[LAK on r2SCAN geometries] low-density a-InGaZnO₄ model with ρ = 5.53 g·cm⁻³, Ga atom (bonded to 4 O; 4.00 Å from the defect) at interstitial H (charge +1; as a hydroxyl; nearest metals Ga at 2.3 Å, In at 2.8 Å, In at 2.9 Å, In at 3.2 Å and In at 3.3 Å) (remark: such values missed their lab check; a learned potential made the glass): NQCC C_Q for Ga-71 = 18.0 MHz
[rev-vdW-DF2] decomposition of surface-bound HCHO to surface-bound CH₂ and oxygen adatom on Ru(101̄1): length of the breaking C-O bond in the transition state = 1.97 Å, abs(ν_imag) at the TS, rigid slab = 465 1/cm, transition-state net Bader charge of the adsorbate = -0.93 e, ΔZPE‡ (forward) = -0.06 eV
[r2SCAN ΔSCF on r2SCAN+rVV10 geometries] dehydrated amorphous SiO₂ with strained, exposed Si sites and 1.4 free OH/nm², C atom (in C5H5; bonded to H and 2 C, and to Si of the surface) of reacted MgCp2 (split into C5H5Mg (on O) and C5H5 (on Si)), coverage 0.69 per nm² (remark: its lab check passed, but had no case like this; one small patch, and a learned potential made the glass; the surface is metastable, as it has a lower form; other products may be lower): C 1s XPS peak position on a binding-energy scale zeroed at the adsorbate-free surface's vacuum level and calibrated with one measured line = 290.31 eV
[r2SCAN ΔSCF on r2SCAN+rVV10 geometries] hydroxyl-covered monoclinic HfO₂(001) with a bridging OH density of 7.6 × 10¹⁴ cm⁻², surface O atom (bonded to 2 Hf, and to Hf of the adsorbate; 0.1 Å below the adsorbate-free surface's top heavy atom; O-Hf 2.14 to 2.15 Å, O-adsorbate Hf 1.98 Å) beside the adsorbed product of the step O-H* + O-Hf(NEtMe)3* → (O)2Hf(NEtMe)2* + HNEtMe (earlier: Hf(NEtMe)4 binds at O-H and loses NEtMe as HNEtMe), coverage 0.95 per nm² (remark: its lab check passed, but had no case like this; the product may have lower forms): O 1s XPS peak position on a binding-energy scale zeroed at the adsorbate-free surface's vacuum level and calibrated with one measured line = 535.89 eV, O 1s relative binding energy (substrate line set to zero) = 0.59 eV, initial-state contribution to the O 1s core-level shift relative to the substrate peak = 0.46 eV, final-state component of the O 1s CLS (referenced to the substrate line) = 0.13 eV
[RPBE//r2SCAN+rVV10] initially bare Si(100), with buckled dimers (p(2×2)), after adsorbing 5.1 Cl per nm², removal of one surface atom as SiCl2(g), 1.18 nm² cell (remark: not checked against measurements; an upper bound): removal energy at the easiest site found, with any ligands taken from the surface = 4.00 eV
[r2SCAN+rVV10] polar orthorhombic (Pca21) Hf₀.₅Zr₀.₅O₂ with Sm on 6.25% of the cation sites and compensating vacancies on 1.56% of the O sites, stress-free, one quasi-random Hf15Zr15Sm2O63 cell: average effective coordination number of O = 3.4, mean interatomic distance from O to its bonded neighbors = 2.141 Å
[a mean-field microkinetic model on RPBE//rev-vdW-DF2 (worse than guessing on published processes)] thermal ALD of molybdenum films on Mo(110) from MoOF₄, with CH₃CH₂OH as the second reactant, doses: 10 Pa for 2 s then 100 Pa for 10 s, with 5 s purges (remark: this model missed its lab check; saturation is unsure, as dense layers rebuild the surface; etching, with solid Mo2C favoured; that may be false, as this functional puts deposition too far uphill; etching may be this functional's error): net Mo atom uptake per ALD cycle at 400 °C = -0.79 atoms/nm²
[HSE06 ΔSCF on r2SCAN+rVV10 geometries] gaseous trimethylsilane (SiHMe3), C atom (bonded to 3 H and Si; one of 3 alike), isolated molecule: EB(C 1s) (E_vac = 0, calibrated to one experimental line) = 289.94 eV, shift in C 1s core ionisation energy relative to carbon attached to 4 H in CH₄ gas = -0.90 eV
[HSE06] 2H-MoS2 [P63/mmc], Mn on Mo's site (remark: a charge may not be stable; this method missed its lab check): lowest value of q among the stable charge states = -2 e